Computed values

Compound; Symmetry; System; Method; Remark; Result
the reaction hfac* + CH3OH* → Hhfac* + CH3O* on Ir(100); -; Hhfac: hexafluoroacetylacetone (enol), hfac: hexafluoroacetylacetonate; rev-vdW-DF2; not checked against measurements; reaction energy for separately adsorbed reactants and products -0.34 eV
NiCl adsorbed on Al/Ni-terminated NiAl(110) precovered with 12.8 Al per nm²; -; 0.94 nm² cell; RPBE//rev-vdW-DF2; the same calculation in rev-vdW-DF2 missed its lab check on clean surfaces; "ΔE_f (vs. Ni(s), HCl(g), H2(g)) -1.47 eV; E_ads − E_ads(clean surface), positive if weaker -1.25 eV"
beta-Ga2O3; C2/m; Au on Ga's site, on the Ga site with 6 O neighbours at a mean 2.00 Å, net spin 0 μB at charge +2 and 1 μB at charge +1; r2SCAN; -; "generalised configuration coordinate offset ΔQ between the +2 and +1 charge states 2.07 amu^½ Å; max. atomic displacement, +2/+1 0.24 angstrom"
a-InGaZnO4 (cooling rate 270 K/ps); -; "O atom (neighbours Ga at 1.84 Å (which has 4 O), Zn at 1.86 Å (4 O), Zn at 1.94 Å (4 O); 2.43 Å from the defect) at an O vacancy with one H 2.1 Å away (charge -1; as H on metal; the missing O was bonded to 1 Ga and 3 Zn; the metals nearest to the vacant site are Ga at 1.7 Å, Zn at 1.8 Å, Zn at 2.0 Å, Zn at 2.6 Å and Zn at 2.7 Å)"; LAK on r²SCAN geometries; "such values missed their lab check; a learned potential made the glass; it may ionize in a larger cell; metals trap two of the electrons, and in HSE06 such forms are almost never as stable as charge +1; includes a lasting rearrangement of the glass"; "NQCC C_Q for ¹⁷O 4.76 MHz; quadrupole asymmetry parameter η 0.48"